Calculated properties

pristine surface of amorphous InGaZnO4, C atom (in C6H15InN; bonded to 3 H and N; one of 2 alike) of reacted (3-dimethylaminopropyl)dimethylindium (split into C6H15InN (on O) and CH3 (on In)), coverage 0.86 per nm² | r2SCAN+rVV10 (remark: one small patch, and a learned potential made the glass; other products may be lower) | min. C-H bond distance: 1.09 Å | max. C-H bond distance: 1.10 Å | carbon–nitrogen bond length: 1.47 Å | height above the topmost non-hydrogen atom of the adsorbate-free surface: 1.7 Å
α-quartz silicon dioxide, B–C complex (B_Si–C_Si), charge 0, spin 1/2, about C1 symmetry, nucleus: C with 3 O at 1.20 to 1.34 Å, part of the defect, 2.6 Å from the atom with the most spin | DFT-HSE06 | principal ¹³C hyperfine coupling constant of smallest magnitude: -1.13 MHz | intermediate-magnitude principal value of the ¹³C hyperfine tensor: -1.16 MHz | largest-magnitude principal value of the ¹³C hyperfine tensor: 1.76 MHz | core-polarization contribution to the ¹³C isotropic hyperfine coupling constant: 0.02 MHz